DFT results

Q: What does transition-state theory on r2SCAN+rVV10 (no better than guessing on published processes) give for the initial uptake of methoxo(methyl)bis(methylcyclopentadienyl)hafnium after the inhibitor pyridine (100 Pa; a layer with a one-molecule gap in each cell wherever it stays) on clean (111) surface of copper in comparison with amorphous HfO2 bearing 6.7 OH per square nanometer (at 10 Pa precursor) (remark: this method missed its lab check on sticking probabilities; first steps on ideal surfaces, not a film's selectivity; one patch of a glass that a learned potential made; the limits are for a further step that takes 1 s or no time; this approach missed its lab check on selectivity; uptake on Cu(111) may be too low; uptake on HfO2 may be too low)?
A: The lower limit of log10 r_uptake(Cu(111)) − log10 r_uptake(HfO2) at 150 °C is -22.9, the lower limit of log10 r_uptake(Cu(111)) − log10 r_uptake(HfO2) at 250 °C is -19.6, the lower limit of log10 r_uptake(Cu(111)) − log10 r_uptake(HfO2) at 350 °C is -2.9, the log10(uptake rate on Cu(111) / uptake rate on HfO2) at 150 °C, upper limit is -8.6, the log10(uptake rate on Cu(111) / uptake rate on HfO2) at 250 °C, upper limit is -6.5 and the log10(uptake rate on Cu(111) / uptake rate on HfO2) at 350 °C, upper limit is 1.4.